Calculated properties

Formula & Space group & Functional & Volume [Å³ per atom] \\
\hline
C16H28N2O16S2 & P-1 & r²SCAN+rVV10 & 9 \\